| Formula | Space group | Theory | Density of states within about 0.4 eV of the Fermi level [states/eV per atom] |
|---|---|---|---|
| Mg₂CdSc₆Hg₃ | Cmmm, no. 65 | r2SCAN | 0.877 |